Within LDA, the (0001) surface of hexagonal WSi2 (P6222) (13.3 Å film) (remark: doubtful: it includes the strain energy of another functional's geometry) is found to have a γ_surf of 2.33 J/m².
Within PBEsol, the (11-20) surface of PbCdSnTe3 (P3m1) (8.8 Å film) is found to have a γ_surf of 0.27 J/m².
Within MACE-MPA-0 (machine-learned potential), the (001) facet of FeS (Pnma, orthorhombic) (11.1 Å slab) is found to have a γ_surf of 0.39 J/m².
Within PBEsol, the (110) facet of K₂TlIn (F-43m, cubic) (5.8 Å slab) is found to have a γ_surf of 0.24 J/m².
Within PBE, the (001) facet of orthorhombic MnP (11.7 Å slab) is found to have a γ_surf of 1.96 J/m².
Within SevenNet-l3i5 (machine-learned potential), the (001) facet of BaNi₂As₂ (C2/m, monoclinic) (11.8 Å slab) is found to have a γ_surf of 0.62 J/m².
Within r2SCAN, the (0001) facet of hexagonal NbSi₂ (6.6 Å slab) (remark: doubtful: it includes the strain energy of another functional's geometry) is found to have a γ_surf of 2.37 J/m².
The (11-20) facet of CdHgSeTe (P3m1, trigonal) (6.8 Å slab) was studied in r2SCAN (remark: doubtful: it includes the strain energy of another functional's geometry), where its γ_surf equals 0.20 J/m².
Within WC, the (11-20) facet of NiAgAl₂ (R-3m, rhombohedral) (4.2 Å slab) is found to have a γ_surf of 1.65 J/m².
Within MACE-MPA-0 (machine-learned potential), the (100) surface of tetragonal SrTiO3 (I4/mcm) (5.5 Å film) is found to have a γ_surf of 0.79 J/m².
The (11-20) facet of CoCu (P-6m2, hexagonal) (5.0 Å slab) was studied in PBEsol (remark: doubtful: it includes the strain energy of another functional's geometry), where its γ_surf equals 2.68 J/m².
In the lab, Al (fcc, Fm-3m) shows a mean surface energy of 1.169 J/m² (polycrystal, ultrasonic measurement). Within PBE, the (0001) facet of dhcp Al (16.2 Å slab) (remark: doubtful: it includes the strain energy of another functional's geometry) is found to have a γ_surf of 0.84 J/m².
The (11-20) facet of ordered W₀.₅Mo₀.₅N (P-6m2, hexagonal) (4.3 Å slab) was studied in PET-OMAD-S (machine-learned potential), where its γ_surf equals 2.31 J/m².
Within PBEsol, the (010) facet of ordered Ta₀.₅Nb₀.₅As₂ (Cm, monoclinic) (5.1 Å slab) is found to have a γ_surf of 1.87 J/m².
Within PBE, the (010) facet of PdNiGe (Amm2, orthorhombic) (5.5 Å slab) is found to have a γ_surf of 1.50 J/m².
Within PBE, the (11-20) surface of ZnSiN2 (P3m1) (4.6 Å film) (remark: doubtful: it includes the strain energy of another functional's geometry) is found to have a γ_surf of 1.23 J/m².
In experiments on Al2O3 (phase not stated), the mean surface energy is 0.905 J/m² (face). The (11-20) surface of Al2O3 (R-3) (9.6 Å film) was studied in PBEsol, where its γ_surf equals 1.88 J/m².
Within LAK, the (001) surface of LiAlO2 (P41212) (6.3 Å film) (remark: doubtful: it includes the strain energy of another functional's geometry) is found to have a γ_surf of 1.79 J/m².
Within SevenNet-0 (machine-learned potential), the (001) surface of rutile MgF2 (P42/mnm) (7.7 Å film) is found to have a γ_surf of 1.01 J/m².
Within PBEsol, the (11-20) facet of ordered PbSe₀.₅Te₀.₅ (R-3m, rhombohedral) (4.4 Å slab) is found to have a γ_surf of 0.26 J/m².
The (001) facet of Hf₂Au (I4/mmm, tetragonal) (11.5 Å slab) was studied in PET-OMat-S (machine-learned potential), where its γ_surf equals 2.34 J/m².
Within r2SCAN, the (010) facet of TaNbAsP (Imm2, orthorhombic) (5.1 Å slab) (remark: doubtful: it includes the strain energy of another functional's geometry) is found to have a γ_surf of 2.70 J/m².
The (11-20) facet of PdAu (R-3m, rhombohedral) (8.6 Å slab) was studied in SevenNet-l3i5 (machine-learned potential), where its γ_surf equals 1.32 J/m².
Within PBEsol, the (101) facet of InTe (I4/mcm, tetragonal) (10.8 Å slab) is found to have a γ_surf of 0.41 J/m².
Within PBEsol, the (100) surface of ZrLiSiAs (P4/nmm) (5.4 Å film) is found to have a γ_surf of 1.89 J/m².
The (100) facet of In₂O₃ (C2/m, monoclinic) (12.9 Å slab) was studied in r2SCAN+D3(BJ) (remark: doubtful: it includes the strain energy of another functional's geometry), where its γ_surf equals 0.85 J/m².
The (001) facet of InScO₃ (C2/m, monoclinic) (13.3 Å slab) was studied in PBE, where its γ_surf equals 0.71 J/m².
Within PBEsol, the (110) facet of ordered Hf₀.₅Zr₀.₅O₂ (I4₁/a, tetragonal) (5.4 Å slab) is found to have a γ_surf of 1.77 J/m².
Within SevenNet-0 (machine-learned potential), the (110) facet of rock-salt BaTe (14.8 Å slab) is found to have a γ_surf of 0.38 J/m².
The (100) facet of ScGaO₃ (C2/m, monoclinic) (6.3 Å slab) was studied in PBE (remark: doubtful: it includes the strain energy of another functional's geometry), where its γ_surf equals 0.48 J/m².
Within rSCAN, the (11-20) facet of GaSe (P6₃/mmc, hexagonal) (7.7 Å slab) (remark: doubtful: it includes the strain energy of another functional's geometry) is found to have a γ_surf of 0.10 J/m².
The (010) facet of CoNiGeSi (Pmn2₁, orthorhombic) (16.0 Å slab) was studied in r2SCAN (remark: doubtful: it includes the strain energy of another functional's geometry), where its γ_surf equals 2.34 J/m².